DFT results

## Li2HCl [P4/mmm]
PET-OMAD-S (machine-learned potential) results
remark: doubtful: the cell and its end members may not have kept one structure
excess enthalpy over a mechanical mixture of Fm-3m LiCl and Fm-3m LiH: 126.1 meV atom⁻¹